{"compound": "Y,Si-codoped polar orthorhombic (Pca2_1) ZrO2 with Y on 6.25% and Si on 3.12% of the cation sites and compensating vacancies on 1.56% of the O sites", "system": "σ = 0, Zr29Y2SiO63 SQS (one configuration), monodomain, direction 1 = longest axis, direction 3 = +P defined from the fluorite structure", "method": "DFT-r2SCAN", "remark": "not checked against measurements", "C11 [GPa]": 313, "C22 [GPa]": 364, "C33 [GPa]": 368, "C23 [GPa]": 123, "C13 [GPa]": 105, "C12 [GPa]": 125}
{"compound": "ZrO2:(Lu,Nb) in the polar Pca2₁ phase, on 6.25% and 6.25% of cation sites respectively", "system": "σ = 0, Zr28Lu2Nb2O64 SQS (one configuration), monodomain, direction 1 = longest axis, direction 3 = +P defined from the fluorite structure", "method": "DFT (LDA)", "remark": "not checked against measurements", "C11 [GPa]": 394, "C22 [GPa]": 387, "C33 [GPa]": 367, "C23 [GPa]": 132, "C13 [GPa]": 126, "C12 [GPa]": 162}